CaMn<sub>2</sub>O<sub>6</sub> (space group C2/m, monoclinic); r2SCAN+U and HSE06; strongest infrared line 498 cm-1; strongest infrared line's intensity 2945 km/mol; total infrared intensity 6983 km/mol; highest polar longitudinal frequency 774 cm-1